Simulation summary

We ran LAK on r²SCAN geometries on an O atom (bonded to 2 In and 1 Ga; to 3 In and 1 Ga without the defect; 3.72 Å from the defect) at an O vacancy holding two H (charge +2; as one H on metal and a hydroxyl; the missing O was bonded to 1 In, 1 Ga and 2 Zn; nearest metals Ga at 1.8 Å, Zn at 2.1 Å, In at 2.3 Å, Zn at 2.5 Å and Zn at 3.3 Å) in amorphous InGaZnO4 (cooled at 270 K/ps) (remark: such values missed their lab check; a learned potential made the glass) and found that its ¹⁷O quadrupolar coupling constant C_Q is 3.97 MHz.